DFT results

We ran r2SCAN+U on hexagonal AgFeOF2 (space group P6_3/mmc, hexagonal) and found that its net magnetization is 0.0 μB/atom.
When tetragonal PaMnSi3 (space group I4mm, tetragonal) is calculated with r2SCAN (remark: the magnetic order is undecided), the net magnetization is 0.0 μB/atom.
When tetragonal YMnFeSi2 (space group I-4m2, tetragonal) is calculated with r2SCAN, the net magnetization is 0.0 μB/atom.
When triclinic AgCr2O4(SO4)2 (space group P-1, triclinic) is calculated with r2SCAN, the net magnetization is 0.1 μB/atom.
When trigonal OsReCl6 (space group P-31m, trigonal) is calculated with r2SCAN, the net magnetization is 0.1 μB/atom.
We ran r2SCAN on orthorhombic CuCoSeCl (space group I2_12_12_1, orthorhombic) and found that its net magnetization is 0.0 μB/atom.
When Zr8TiO (space group C2/m) is calculated with r2SCAN, the net magnetization is 0.0 μB/atom.
When monoclinic KAlSbCl7 (space group Cc, monoclinic) is calculated with PBE, the net magnetization is 0.0 μB/atom.
When hexagonal Ta4Co3 (space group P6/mmm, hexagonal) is calculated with r2SCAN, the net magnetization is 0.0 μB/atom.
We ran PBEsol on ScUO4 (space group R-3m) (remark: the magnetic order is undecided) and found that its net magnetization is 0.0 μB/atom.
When monoclinic double perovskite Sr2CrSbO6 (space group C2/m, monoclinic) is calculated with r2SCAN, the net magnetization is 0.0 μB/atom.
When hexagonal La3Y2NiPb3 (space group P6_3/mcm, hexagonal) is calculated with PBE, the net magnetization is 0.0 μB/atom.
We ran PBE on orthorhombic NiWN2 (space group Cmcm, orthorhombic) and found that its net magnetization is 0.0 μB/atom.
When monoclinic Dy2CoCrO6 (space group P2_1/c, monoclinic) is calculated with r2SCAN (remark: 4f moments left out), the net magnetization is 0.0 μB/atom.
When monoclinic Ca2TiVO6 (space group P2_1/c, monoclinic) is calculated with r2SCAN+U (remark: the magnetic order is undecided), the net magnetization is 0.0 μB/atom.
We ran r2SCAN on tetragonal CaAg2Zn2 (space group I4/mmm, tetragonal) and found that its net magnetization is 0.0 μB/atom.
When tetragonal K2NpO4 (space group I4/mmm, tetragonal) is calculated with r2SCAN, the net magnetization is 0.0 μB/atom.
When CaNiSi2O6 (space group C2/c) is calculated with r2SCAN+U, the net magnetization is 0.0 μB/atom.
When LiNiFeO4 (space group C2/m) is calculated with r2SCAN, the net magnetization is 0.4 μB/atom.
When hexagonal Nb2AsN (space group P6_3/mmc, hexagonal) is calculated with PBE, the net magnetization is 0.0 μB/atom.
We ran PBE on monoclinic Na2ZnSnO4 (space group Pc, monoclinic) and found that its net magnetization is 0.0 μB/atom.
When trigonal GdRhWO6 (space group P-31c, trigonal) is calculated with r2SCAN+U (remark: the magnetic order is undecided), the net magnetization is 0.8 μB/atom.
We ran r2SCAN+U on rhombohedral samarium manganite (space group R-3, rhombohedral) (remark: 4f moments left out) and found that its net magnetization is 0.8 μB/atom.
We ran r2SCAN on trigonal LiC6I (space group P3, trigonal) and found that its net magnetization is 0.0 μB/atom.